First-principles data

SnCdPb2Se4 (P2/m, No. 10), Al_Cd center, 1 in 4 / GGA-PBEsol / ΔE_sub: 0.2 eV
W4Nb3 (R3, No. 146), W_Nb (q = 0) center, 35-atom cell, Nb-rich / GGA-PBEsol / E_form: 0.0 eV
Pd4Co2Fe2As3P (Fmm2, No. 42) / r²SCAN / cell volume per atom: 14 Å^3/atom
InHg2AgS4 (I-42m, No. 121) / mBEEF / ΔHf: -0.3 eV/atom
Be2Sn2PAs3 (C2) / GGA-PBEsol / K0: 70 GPa
Y4Ag4SeS3Te4 (Cm) / GGA-PBEsol / ΔHf: -1.1 eV/atom
VNbI6 (P-31m, No. 162), H_i (q = 0) center, 24-atom cell, from the pure elements / LDA / E_form: 1.5 eV
Sr2KCsSTe2 (Cm, No. 8) / PET-MAD-S 1.6 (machine-learned potential) / cell volume per atom: 40 Å^3/atom
CuAg3 (P4/nmm, No. 129), (100) surface plane, 8.5 Å film / HSE06 (remark: doubtful: it includes the strain energy of another functional's geometry) / γ_surf: 1.0 J/m2
RbKMg2Bi2 (P4mm), neutral Mg vacancy, 24-atom cell, from the pure elements / LDA (remark: doubtful: it includes the strain energy of another functional's geometry) / E_form: 2.2 eV
Cu5Mg (F-43m, No. 216), Vac_Cu (q = 0) center (6-fold site), 48-atom cell / SOGGA / mean density of states in a window of roughly ±0.4 eV centred on EF: 0.359 states/eV per atom
PdAu (C2/m), neutral O interstitial, 36-atom cell, Pd-rich / HSE06 (remark: doubtful: it includes the strain energy of another functional's geometry) / E_form: 1.7 eV